Calculated properties

trigonal Ge3Si2Sn (space group P3m1, trigonal); LDA; cell parameter a: 4.017 Å; lattice parameter c: 9.863 Å; calculated density: 4.732 g cm⁻³; mean nearest-neighbour distance: 2.412 Å; closest contact distance among atoms other than hydrogen: 2.364 Å
monoclinic AgAsBrGa (space group Cc, monoclinic), (010) facet, 8.3 Å film; WC; calculated smallest direct gap: 1.268 eV
t-HfO2, (100) facet, 7.2 Å film; r²SCAN (remark: doubtful: it includes the strain energy of another functional's geometry); surface energy σ: 1.28 J/m²
Se2Ti, substitutional antimony impurity at the titanium site in a sheet, under +3% of biaxial strain in its plane, 25% Sb; PBE; electronic density of states near the Fermi level (within about 0.4 eV): 0.363 states/eV per atom
orthorhombic AlAsGaP (space group Pmm2, orthorhombic), neutral vacancy on the gallium sublattice, 32-atom cell; LDA (remark: doubtful: the moment doesn't fit the electron count, so bands are partly filled on this k-mesh); net spin magnetisation per cell: 1.665 μ_B; largest local magnetic moment (spin contribution): 0.129 μ_B
D022 Al3Ti (space group I4/mmm, tetragonal), substitutional zirconium impurity at the titanium site, 1 in 9; PBEsol; electronic density of states near the Fermi level (within about 0.4 eV): 0.434 states/eV per atom
ordered W0.5Mo0.5Te2, substitutional antimony impurity at the tellurium site (next to 2 Mo and 1 W) in a sheet, 1 in 24; r²SCAN (remark: doubtful); workfunction: 4.97 eV
rhombohedral Sb2Te3 (space group R-3m, rhombohedral), two-dimensional structure, 1 layer; PBEsol+D3; electron affinity: 4.02 eV
ZnS (space group R3m), neutral S vacancy (site 3 of 4), 32-atom cell, Zn-rich; LAK (remark: doubtful: it includes the strain energy of another functional's geometry); formation enthalpy: 1.60 eV
sulvanite-type Cu3TaS4 (space group P-43m); PBEsol; cell volume per atom: 20.2 Å³/atom
orthorhombic Cu3Zn (space group Pmmm, orthorhombic); PBE (remark: doubtful: it includes the strain energy of another functional's geometry); E_form: -0.04 eV atom⁻¹ [observed: Cu3Zn (phase not stated): formation enthalpy -30.1 kJ/mol (298 K)]
trigonal CoRu (space group P-3m1, trigonal), (10-10) facet, 4.6 Å film; PBE; total magnetic moment per atom: 0.87 μB per atom